Computed values

We ran r2SCAN on Nb4Fe3Ge (space group Im-3m) and found that its bulk modulus is 181 GPa.

When Co3Ga4 (space group P4/mmm) is calculated with r2SCAN, the bulk modulus is 137 GPa.

We ran r2SCAN on HfZrWAu (space group P4/nmm) and found that its bulk modulus is 159 GPa.

When MgNiFeGaO5 (space group Cm) is calculated with r²SCAN+U, the bulk modulus is 105 GPa.

We ran r²SCAN+U on MnV2O4F2 (space group P42/mnm) and found that its bulk modulus is 172 GPa.

When Cu2P2O7 (space group P-1) is calculated with r²SCAN+rVV10, the bulk modulus is 74 GPa.

When Zr3Nb2PtSn2 (space group I4/m) is calculated with r2SCAN, the bulk modulus is 141 GPa.

We ran r2SCAN on thiospinel CuNi2S4 and found that its bulk modulus is 111 GPa.

We ran r2SCAN on K8MnGa4Al3O16(OH)4 (space group P1) and found that its bulk modulus is 42 GPa.

When LaCoC (space group P42/mmc) is calculated with r2SCAN, the bulk modulus is 114 GPa.

When Ti2Fe3Al (space group P63/mmc) is calculated with r2SCAN, the bulk modulus is 140 GPa.

When NiRuCuZn3 (space group Amm2) is calculated with r2SCAN, the bulk modulus is 168 GPa.

When Sc2HPO (space group P3m1) is calculated with r²SCAN+D4, the bulk modulus is 127 GPa.

When Li2MgTi3Sb2Te3 (space group P63mc) is calculated with r2SCAN, the bulk modulus is 43 GPa.

We ran PBEsol on Sc2ZrFe4Ru2Sb3 (space group I4/mmm) and found that its bulk modulus is 187 GPa.

We ran r2SCAN on K2Co2O3 (space group C2/m) and found that its bulk modulus is 51 GPa.

When Mn3Si (trimanganese silicide) (space group Pm-3n) is calculated with r2SCAN, the bulk modulus is 81 GPa.

We ran r²SCAN+U on VB2O4 (space group C2/c) and found that its bulk modulus is 203 GPa.

We ran r2SCAN on SmMo2Fe10 (space group Immm) and found that its bulk modulus is 153 GPa.

We ran r2SCAN on SbAs (antimony arsenide) (space group R-3m) and found that its bulk modulus is 23 GPa.

We ran r²SCAN+rVV10 on SbI2Cl (space group P1) and found that its bulk modulus is 8 GPa.

When delafossite silver aluminium oxide (space group R-3m) is calculated with r2SCAN, the bulk modulus is 175 GPa.

We ran r2SCAN on TaMoMn3Si (space group P63mc) and found that its bulk modulus is 214 GPa.

We ran r²SCAN+U+rVV10 on Ni2Mo3Cl14 (space group P1) and found that its bulk modulus is 21 GPa.

When Ni2BO4 (space group Pnma) is calculated with r²SCAN+U, the bulk modulus is 191 GPa.

We ran r²SCAN+rVV10 on InGaSe2 (space group Pm) and found that its bulk modulus is 29 GPa.

When MoMnAl2Ge2 (space group C2) is calculated with r2SCAN, the bulk modulus is 128 GPa.

When CaSnGe2Se4 (space group P4/mmm) is calculated with r²SCAN+rVV10, the bulk modulus is 60 GPa.

We ran r2SCAN on Co2O3 (space group Pbcn) and found that its bulk modulus is 287 GPa.

When Na4MnO4 (space group Fmm2) is calculated with r²SCAN+U, the bulk modulus is 56 GPa.

When ZrWB4 (space group P6/mmm) is calculated with r2SCAN, the bulk modulus is 289 GPa.

We ran r2SCAN on LiAg6Ni4O12 (space group P2/m) and found that its bulk modulus is 133 GPa.